Simulation summary

DD-PBE0 on HSE06 geometries run on monoclinic HfO2, substitutional Zr on the Hf site neighboring substitutional F on the O site, charge 0, spin 1/2, on the O site with 3 Hf at a mean 2.08 Å, about C1 symmetry, nucleus: Hf with 7 O at 2.05 to 2.28 Å, 3.57 Å from the atom with the most spin finished: net spin on the atom (in its Voronoi cell) = 0.011 electrons
r2SCAN on HSE06 geometries run on 4H-SiC, substitutional Ti on the Si site neighboring a Si-on-C antisite defect, 4H polytype, charge -1, spin 1/2, on the quasi-cubic site of C and the quasi-cubic site of Si, about Cs symmetry, nucleus: Si with 3 C at 1.88 to 1.89 Å and 1 Si at 2.17 Å, 3.82 Å from the atom with the most spin, mean of 2 alike (remark: a mean over unlike nuclei or directions) finished: net spin on the atom (in its Voronoi cell) = 0.009 electrons